Calculated properties

Ga4CuNi2Y(10-10) surface (space group R-3m) (film thickness 3.5 Å) was studied in N12, where its near-Fermi-level density of states (DOS, window half-width ≈ 0.2 eV) equals 0.692 states/eV per atom.
Within DFT-PBEsol, an Er-on-Nb substitution in ilmenite-type lithium metaniobate (1 in every 8 substituted) (remark: doubtful: the cells may differ in a second way, such as a distortion that only some of them made, so their differences needn't come from the stated change) is found to have a cell length a of 5.242 Å, a lattice constant c of 14.17 Å, an average of the 6 shortest interatomic distances from the doping site of 2.121 Å and a volumetric strain based on volume per atom of 1.638 %.
Within DFT-PBEsol, AuRuNb (space group Cmcm) is found to have a Debye temperature (elastic) of 302.9 K.
Within DFT-r2SCAN, IrK2Cl2Br4(110) surface (space group C2/m) (film thickness 11.5 Å) is found to have a γ_surf of 0.09 J/m².
Within PET-OMAD-S (machine-learned potential), AgPdZr(110) surface (space group I4mm) (film thickness 7.4 Å) is found to have a γ_surf of 1.46 J/m².
Within r²SCAN+rVV10, a Mn-on-In substitution in zinc-blende indium monoarsenide (space group F-43m) (doped with 6.25% manganese) is found to have a largest on-site spin moment of 4.108 μ_B.
Ga3N2P(11-20) surface (space group P3m1) (film thickness 6.8 Å) was studied in DFT-PBEsol, where its γ_surf equals 0.78 J/m².
Within vdW-DF3-opt1, the neutral As self-interstitial in ZnBa2NAs (space group P21/m) (relative to the pure elements, supercell of 30 atoms) (remark: doubtful: it includes the strain energy of another functional's geometry) is found to have an E_f of 1.39 eV.
A neutral O vacancy (site 3 of 4) in Mg7NiO8 (space group P4/mmm) (32-atom cell) was studied in DFT-r2SCAN, where its net spin magnetic moment per cell equals 3.974 μ_B and its largest on-site spin moment equals 1.674 μ_B.
Ti substituting for V in Hf2Nb2VC5 (space group R3m) (1 in 4) was studied in DFT-HSE06, where its substitution energy E_sub equals -1.22 eV.
Sn2CaRb2Se4(100) surface (space group C2/m) (film thickness 7.7 Å) was studied in DFT (LDA) (remark: doubtful: it includes the strain energy of another functional's geometry), where its γ_surf equals 0.27 J/m².
ZnIr3Sc2(11-20) surface (space group P-3m1) (film thickness 13.3 Å) was studied in DFT-r2SCAN, where its WF equals 4.39 eV.
Within r²SCAN+rVV10, a Mg-on-In substitution (site 2 of 2) in In2ScNaCl6 (space group R3) (1 in every 8 substituted) is found to have a net spin magnetic moment per cell of 1 μ_B and a largest on-site spin moment of 0.211 μ_B.
Within DFT-r2SCAN, Ti3VC3N(11-20) surface (space group R3m) (film thickness 6.0 Å) is found to have a calculated energy band gap of 0.00 eV.
VInSe2 (space group P-6m2) was studied in DFT-r2SCAN, where its cell length a equals 3.336 Å and its lattice constant c equals 9.032 Å.
Within DFT-HSE06, Zn2HgBeS4 (space group R3m) is found to have a calculated largest spacing between adjacent energy levels near the Fermi level of 2.044 eV and a calculated energy gap between occupied and unoccupied states of 2.044 eV.